DFT results

r²SCAN+SOC gives PbGeTe4 in I422 a density of states within about 0.4 eV of the Fermi level of 0.205 states/eV per atom.